Calculated properties

Task: estimate the r²SCAN result for the wurtzite gallium arsenide(10-10) surface [P63mc] (outermost layer GaAs, subsurface GaAs).
Answer: E_surf 0.6 J m-2
Measurements on GaAs (F-43m) find a surface energy of 0.73 J/m² (single crystal, (110) face, indentation bend fracture).

Q: What does HSE give for an interstitial H atom in Sr3Sc2O6 [I4/mmm]?
A: The trap level Et − Ev (+/-) is 2.42 eV and the trap depth Ec − Et (+/-) is 1.62 eV.

Q: What does HSE give for N vacancy in Ca4GeN4 [P21/c] (site 4e at 0.09 0.75 0.51) (remark: further charges may be stable)?
A: The trap level Et − Ev (3+/2+) is 0.48 eV, the trap depth Ec − Et (3+/2+) is 1.98 eV, the trap level Et − Ev (2+/+) is 0.80 eV, the trap depth Ec − Et (2+/+) is 1.66 eV, the trap level Et − Ev (+/0) is 2.43 eV and the trap depth Ec − Et (+/0) is 0.02 eV.

Task: estimate the r²SCAN result for the (10-10) surface of V2GaC [P63/mmc] (ending in half a plane of C over V2Ga).
Answer: mean tensile surface stress (τ11 + τ22)/2 1.0 N/m

Task: estimate the HSE result for a P-on-S antisite in ZnInPS [R3m].
Answer: trap level Et − Ev (0/-) 0.05 eV and trap depth Ec − Et (0/-) 1.64 eV

Task: estimate the r²SCAN+rVV10 with HSE06 band edges result for an As dopant on a Te site in potassium tritelluride [Pnma] (Wyckoff position 4c at (0.38, 0.25, 0.19)) (remark: further charges may be stable).
Answer: trap level Et − Ev (0/-) 0.93 eV and trap depth Ec − Et (0/-) 0.33 eV

Task: estimate the HSE result for a Fe dopant on a Ga site neighboring a Li dopant on a Ga site in monoclinic gallium oxide.
Answer: binding energy of the complex (isolated defects minus complex) for Fe_Ga⁺ + Li_Ga⁺ ⇌ (Fe_Ga–Li_Ga)²⁺ 0.06 eV, binding energy of the complex (isolated defects minus complex) for Fe_Ga⁰ + Li_Ga⁺ ⇌ (Fe_Ga–Li_Ga)⁺ 0.28 eV, binding energy of the complex (isolated defects minus complex) for Fe_Ga⁰ + Li_Ga⁰ ⇌ (Fe_Ga–Li_Ga)⁰ 0.24 eV, binding energy of the complex (isolated defects minus complex) for Fe_Ga⁰ + Li_Ga⁻ ⇌ (Fe_Ga–Li_Ga)⁻ 0.28 eV and binding energy of the complex (isolated defects minus complex) for Fe_Ga⁰ + Li_Ga²⁻ ⇌ (Fe_Ga–Li_Ga)²⁻ 0.09 eV

Task: estimate the r²SCAN result for the ScInS2(10-110) surface [R-3m] (outermost layer S, subsurface ScIn).
Answer: mean tensile surface stress (τ11 + τ22)/2 0.4 N/m

Q: What does r²SCAN with HSE06 band edges give for a Sr vacancy in Sr2Zn2O2SeS [P3m1] (Wyckoff site 1b, x = 1/3, y = 2/3, z = 0.49)?
A: The E_ZPL (electron capture, initial charge -1) is 2.03 eV, the reorganization energy for electron capture by the q = -1 defect is 0.70 eV, the mean phonon energy ħω for electron capture at q = -1 is 30 meV, the Huang–Rhys factor (lower bound) for electron capture in the -1 charge state is 23.3, the configuration-coordinate crossing-point barrier for electron capture by the -1 charge state is 0.63 eV and the PL band maximum ħω_max for radiative capture of a CBM electron in charge state -1 is 1.33 eV.

Task: estimate the r²SCAN result for La8Cu7O19 [C2/c].
Answer: E_f -2.5 eV/atom

Task: estimate the r²SCAN+rVV10 result for the ZnCr2Te4(100) surface [Fd-3m] (outermost layer 2 Te, subsurface 2 Cr and, on the other side, outermost layer Zn, subsurface 2 Te).
Answer: mean specific surface energy 0.66 J m-2 and mean tensile surface stress τ (in-plane average) 0.4 N/m

Task: estimate the HSE result for a N dopant on an O site in Ca2Ti3O8 [C2/m] (site multiplicity 4, Wyckoff letter i, coordinates 0.1, 0, 0.41) (remark: further charges may be stable).
Answer: trap level Et − Ev (3+/-) 1.81 eV and trap depth Ec − Et (3+/-) 2.61 eV